Computed values

Q: What does DFT-HSE06 give for a carbon dangling bond (C on a top-layer Si site, with three C neighbors) near the interface between SiO<sub>2</sub> and the polar faces of 4H-SiC (model 4) (0.9 Å into the 4H-SiC from interface 1, the Si face, (0001), of 4H-SiC against SiO2, total charge +1, reaction: C-H + H in a bond of the channel → bare C + H2) (remark: one path at one site in one model; the bonds that change differ from those named; the reactants have a lower arrangement; this method missed its lab check)?
A: The energy of the initial state relative to the neutral dangling bond alone, H2 in the gas and a hole at the valence edge of 4H-SiC is -2.22 eV.

Task: estimate the DFT-r2SCAN result for a C dangling bond (backed by three Si) near the interface of Al2O3 on 4H-SiC(0001) (1.0 Å into the 4H-SiC from interface 2, the C face, (000-1), of 4H-SiC against Al2O3, total charge +1, reaction: among the atoms of C-H + H on an anion, a step that breaks C-H, O-Al and O-H and forms C-H, O-H and Al-O) (remark: one path at one site in one model; not checked against measurements).
Answer: energy of the initial state relative to the neutral dangling bond alone, H2 in the gas and a hole at the valence edge of 4H-SiC -2.30 eV and energy of the final state relative to the neutral dangling bond alone, H2 in the gas and a hole at the valence edge of 4H-SiC -1.81 eV